Computed values

| Formula | Space group | Case | Functional | Result |
|---|---|---|---|---|
| hexagonal YV₆Sn₆ | P6/mmm | - | PBEsol | bulk modulus K 133 GPa |
| RbLiPbO3 | P21/m | - | r2SCAN+rVV10 | magnetic moment per atom 0.00 Bohr magnetons per atom |
| K3TeCl | P21/m | - | r2SCAN+rVV10 | G 7 GPa; E-modulus 19 GPa |
| chalcopyrite MgSnAs₂ | - | - | HSE06 | calculated E_gap 1.30 eV |
| orthorhombic SiS2 | Ibam | (110) surface | r2SCAN+rVV10 | surface energy σ 0.11 J/m² |
| AgFe2GaTe4 | I-42m | (213) surface | r2SCAN+rVV10 | surface energy σ 0.51 J/m² |
| tetragonal Sr₄SbAsO | I4mm | - | r2SCAN+rVV10 | E_f -1.86 eV/atom |
| monoclinic Li₂AgF₅ | C2/m | - | HSE06 | calculated E_gap 1.67 eV |
| InAsS4 | I-4 | - | r2SCAN | density 3.33 g/cm³; decomposition energy ΔEd (compound minus competing phases) 75 meV per atom; atomisation energy per atom 3.16 eV/atom |
| ferroelectric LiNbO₃ | - | - | AFQMC on cohesion (against r2SCAN) | AFQMC correction to E_coh 0.08 eV/atom |
| rhombohedral Mg₃Rh₄Pb(112̄0) surface | R3̄m | - | r2SCAN | surface energy σ 1.56 J/m² |
| cubic BaSrAlSbO₆ | F4̄3m | - | HSE06 | calculated E_gap 3.66 eV |